Within ωB97X-D3(BJ), the exchange reaction Pt(CH2CHCH2)2(g) + Ga(CH3)3(g) → Pt(CH2CHCH2)(CH3)(g) + Ga(CH2CHCH2)(CH3)2(g) is found to have a length of the newly formed Pt–C bond in the first product of 2.04 Å, a first-product Mayer bond order for the newly created Pt–C bond of 0.95, a Pt Hirshfeld charge (first product) of 0.24 e, a length of the new gallium–carbon bond in the second reaction product of 1.99 Å, a Mayer bond index for the Ga-C bond formed in the second product of 1.19 and a Hirshfeld partial charge q(Ga) in the second product of 0.48 e.
Within ωB97X-D3(BJ), the transition state of the gas-phase insertion Pt(MeCp)(CH3)3 + SiHCl → Pt(SiHClCH3)(MeCp)(CH3)2 (singlet path) is found to have a length of the Pt-C bond being cleaved of 2.10 Å, an order of the breaking platinum-carbon bond from Mayer analysis of 0.87, a d(Pt–Si) of the forming bond of 2.52 Å, a Mayer's bond order for the nascent platinum-silicon bond of 0.56, a d(Si–C) of the forming bond of 2.71 Å and a Mayer's bond order for the nascent silicon-carbon bond of 0.19.
Within ωB97X-D3(BJ), the gas-phase protolysis Pt(MeCp)(CH3)3 + (CH3)2NNH2 → Pt(CH3N(CH3)NH)(MeCp)(CH3)2 + CH4 is found to have a d(Pt-C) for the reacting bond of reactant 1 of 2.05 Å, a first-reactant Mayer bond order for the Pt–C bond that undergoes reaction of 0.95, a Hirshfeld charge of Pt in the first reactant of 0.49 e, a R_H–N (reacting bond in reactant 2) of 1.01 Å and a Mayer bond index for the H-N bond that reacts in the second reactant of 0.99.